Calculated properties

Compound & System & Theory & Remark & Average energy per atom needed to remove all atoms of the cluster from the surface to vacuum as free atoms [eV] \\
\hline
cluster of 5 Pt atoms on a MoSe2 monolayer & most stable cluster geometry obtained, surface reaction not included & rev-vdW-DF2 & the same calculation in r2SCAN+rVV10 missed its lab check; the program warned about an electronic state & 3.87 \\
2-atom nickel cluster supported on β-Si3N4(10-10) bearing 4.5 NH2 and 4.5 NH per square nanometre & most stable cluster geometry obtained, surface reaction not included & rev-vdW-DF2 & the same calculation in r2SCAN+rVV10 missed its lab check; may include a change of the surface itself; an atom lies within the surface; a lower flat form between the capping groups may have been missed; rests on an intact structure that is metastable against reacting with the surface; the program warned about an electronic state & 2.42 \\
1T-PtSe2-monolayer-supported Ni2 cluster & most stable cluster geometry obtained, surface reaction not included & rev-vdW-DF2 & the same calculation in r2SCAN+rVV10 missed its lab check; rests on an intact structure that is metastable against reacting with the surface; the program warned about an electronic state; a cluster changed between flat and heaped in this method & 3.01 \\